DFT results

Compound; Case; Method; Remark; Result
baddeleyite-type HfO2; nearest-neighbor Nb_Hf–F_O pair, charge +1, spin 1/2, on the O site with 3 Hf at a mean 2.08 Å, about C1 symmetry, nucleus: Nb with 6 O at 1.99 to 2.21 Å and 1 F at 2.22 Å, part of the defect and with the most spin; r2SCAN on HSE06 geometries; "transition-metal guests' couplings missed their lab check; the orbital term is left out, and may be large; in a test radical the isotropic part was over 25% off the all-electron value"; axial ⁹³Nb hyperfine coupling b (A∥ = a + 2b) -98.6 MHz
single Co adatom on Ta(110) with Mg in a quarter of its top layer; -; transition-state theory on PBEsol with r2SCAN+rVV10's prefactor; "not checked against measurements; functionals disagree on its spin; the added element's arrangement is assumed; the prefactor is assumed, and may be tenfold off"; "rate per path of exchange with a surface atom (25 °C) 0.00015 s⁻¹; rate per path of exchange with a surface atom (100 °C) 0.32 s⁻¹; rate per path of exchange with a surface atom (250 °C) 2000 s⁻¹; rate per path of exchange with a surface atom (400 °C) 250000 s⁻¹"